Ni8LaSrB2 (11-22) in P6/mmm, No. 191, without spin polarization / DFT-PBEsol / work function Φ 3.62 eV
Hf2MgN3 (101) in Pnma, No. 62 / DFT-r2SCAN / work function Φ 2.20 eV
Pd6Ca2Sb (211) in Fm-3m, No. 225 / DFT-r2SCAN / work function Φ 4.04 eV
Y2MgGe2 in P4/mbm, (301) surface / DFT-r2SCAN / work function Φ 3.59 eV
Zr4CuSi in P4/mcc, (102) surface / DFT-r2SCAN / work function Φ 3.48 eV
GeV2O6 (01-1) in P-1, No. 2 / DFT-r2SCAN / work function Φ 6.03 eV
V3Te (211) in Pm-3n, No. 223 / DFT-r2SCAN / work function Φ 3.84 eV
Mg4NiRh3 in R-3m, (11-20) surface, no spin / DFT-r2SCAN / work function Φ 4.22 eV
Ca2Zn7 in R-3m, (11-20) surface / DFT-r2SCAN / work function Φ 3.79 eV
Pt2Mo (013) in Immm, No. 71 / DFT-r2SCAN / work function Φ 5.06 eV
Zn4Pd (110) in I4/m, No. 87 / DFT-r2SCAN / work function Φ 3.76 eV
GaLa3Te2 (010) in Fddd, No. 70 / DFT-r2SCAN / work function Φ 3.29 eV
InFe3 (110) in Pm-3m, No. 221 / DFT-r2SCAN / work function Φ 4.20 eV
Ta4HfC5 (001) in I4/m, No. 87 / DFT-r2SCAN / work function Φ 3.38 eV
CuPd3Ca2 (01-12) in R-3m, No. 166 / r2SCAN+rVV10 / work function Φ 3.44 eV
Th3Pd2Si4 in C2/m, (310) surface / DFT-r2SCAN / work function Φ 3.55 eV